crystal & space group & case & functional & result \\
\hline
LiScSTe & Pmm2 & -3% biaxial strain in the (001) plane & GGA-PBEsol & longest distance from S to its first shell of neighbours 2.423 Å; strain normal to the (001) plane 2.866 % \\
Mo₃WS₈ & Imm2 & - & PBE+D3(BJ) & longest distance from S to its first shell of neighbours 2.406 Å \\
ReMoS₂Te₂ & Imm2 & -1.5% isotropic strain within the (001) plane & GGA-PBE & longest distance from S to its first shell of neighbours 2.362 Å; strain normal to the (001) plane 1.581 % \\
AuSbS₂ & C2/m & at a pressure of 4 GPa & GGA-PBE & longest distance from S to its first shell of neighbours 2.765 Å; change in volume -7.630 % \\